DFT results

At the r²SCAN level, Tm4Zn5Ge6 [Cmc21] shows a plasma frequency of 1.33 eV, an RMS Fermi velocity of 4.21 ×10⁵ m/s, a resistivity–mean free path product (ρλ) of 127 ×10⁻¹⁶ Ω m², a smallest principal plasma frequency of 0.99 eV, a maximum Drude plasma frequency of 1.53 eV and a product of resistivity and electron mean free path along the most favourable axis of 99.6 ×10⁻¹⁶ Ω m².